* gallium sesquitelluride (Ga$_2$Te$_3$) (I4$_1$md): r²SCAN + SOC (remark: The undoped crystal's own electrons and holes change the coefficient by 10 μV/K or more up to 10¹⁸ per cm³ at 900 K, and the second set's often at heavier doping and lower temperature too. Those values hang on the gap, and on giving electrons and holes the same relaxation time. r2SCAN usually makes a gap too narrow. HSE06 gives these bands a gap of 1.41 eV) a-axis Seebeck coefficient α$_a$ (undoped, T = 600 K) 2 μV/K, a-axis Seebeck coefficient α$_a$ (undoped, T = 900 K) 7 μV/K, thermopower S (undoped, c direction, 600 K) -502 μV/K, thermopower S (undoped, c direction, 900 K) -312 μV/K
* divanadium pentoxide (V$_2$O$_5$) (C2/m): r²SCAN + SOC intrinsic S(900 K) along the σ$_{max}$ axis 1099 μV/K, undoped Seebeck coefficient along the second-best conducting direction at 900 K -1075 μV/K, thermoelectric power of the undoped crystal along its least conducting principal axis at 900 K -317 μV/K
* Sn$_2$Sb$_2$Te$_5$ (P$\bar{3}$m1): r²SCAN + SOC (remark: The undoped crystal's own electrons and holes change the coefficient by 10 μV/K or more up to 10¹⁹ per cm³ at 300 K, up to 10²⁰ at 600 K and up to 10²⁰ at 900 K, and the second set's often at heavier doping and lower temperature too. Those values hang on the overlap, and on giving electrons and holes the same relaxation time. r2SCAN can close a real gap. HSE06 gives these bands no gap) undoped Seebeck coefficient at 300 K 76 μV/K, undoped Seebeck coefficient at 600 K 77 μV/K, undoped Seebeck coefficient at 900 K 55 μV/K
* MgIn2SnAs4 (I-42m): r²SCAN + SOC (remark: The undoped crystal's own electrons and holes change the coefficient by 10 μV/K or more up to 10¹⁸ per cm³ at 600 K and up to 10¹⁹ at 900 K, and the second set's often at heavier doping and lower temperature too. Those values hang on the gap, and on giving electrons and holes the same relaxation time. r2SCAN usually makes a gap too narrow. HSE06 gives these bands a gap of 0.85 eV) undoped Seebeck coefficient at 300 K -761 μV/K, undoped Seebeck coefficient at 600 K -361 μV/K, undoped Seebeck coefficient at 900 K -229 μV/K